{"compound": "K2OS3U", "space_group": "Pnma", "method": "r2SCAN", "magnetic moment per atom [μB/atom]": 0.0}
{"compound": "Ag8Hg16In7RuSe32", "space_group": "P1", "method": "r2SCAN+rVV10", "remark": "the magnetic order is undecided", "magnetic moment per atom [μB/atom]": 0.0}
{"compound": "strontium calcium tin oxide SrCa7Sn16O40", "space_group": "Fmm2", "method": "HSE06", "magnetic moment per atom [μB/atom]": 0.0}
{"compound": "Mg2HfIn3 intermetallic", "space_group": "Cmmm", "method": "r2SCAN+rVV10", "magnetic moment per atom [μB/atom]": 0.0}